With PET-OMat-S (machine-learned potential), we obtain for a neutral magnesium-on-barium antisite defect in GaAgMgBa in R3m (supercell size: 32 atoms, reference: pure elements) a defect formation enthalpy ΔH_f of 1.20 eV. Calculations on a neutral native ruthenium interstitial in Ru₂La₂GeSi in P4mm (supercell size: 24 atoms, reference: pure elements) with optB88-vdW (remark: doubtful: it includes the strain energy of another functional's geometry) yield a defect formation enthalpy ΔH_f of 1.56 eV. Calculations on a neutral gallium-on-zinc antisite defect in GaZnNO in Pmc2₁ (supercell size: 32 atoms, reference: pure elements) with PET-OMat-S (machine-learned potential) yield a defect formation enthalpy ΔH_f of 0.14 eV. With MACE-MPA-0 (machine-learned potential), we obtain for a neutral Pd-on-Sc antisite in Sc3Pd2In4 in P-6 (27-atom cell, from the pure elements) a defect formation enthalpy ΔH_f of 0.85 eV.